DFT (r2SCAN) predicts that Li4Pt2PbGe (P-4m2) has a ΔE_f of -0.59 eV per atom. DFT (r2SCAN) predicts that Ba2Sr5Ca (Pbam) has a ΔE_f of -0.01 eV per atom. DFT (r2SCAN) predicts that TaCuZn2 (P4mm) has a ΔE_f of -0.04 eV per atom. DFT (r2SCAN) gives Sc₈PTe₃S₃ (R3̄m) a ΔE_f of -1.58 eV per atom.